{"formula": "Bi₂SmLi₃", "sg": "No. 164", "xc": "DFT-PBEsol", "magnetic moment per atom [Bohr magnetons per atom]": 0.91}
{"formula": "Cu₃Co", "sg": "No. 187", "case": "(112̄0) facet, film 7.5 angstroms in thickness", "xc": "DFT (r2SCAN)", "magnetic moment per atom [Bohr magnetons per atom]": 0.47}
{"formula": "AlCu₅Co", "sg": "No. 107", "case": "(100) facet, film 6.5 angstroms in thickness", "xc": "hybrid DFT (HSE06)", "magnetic moment per atom [Bohr magnetons per atom]": 0.29}
{"formula": "Cr₂PdNiNa₄F₁₄", "sg": "No. 12", "xc": "DFT (r2SCAN)", "remark": "doubtful: a missing or small moment may come from starting with too little spin, or none", "magnetic moment per atom [Bohr magnetons per atom]": 0.45}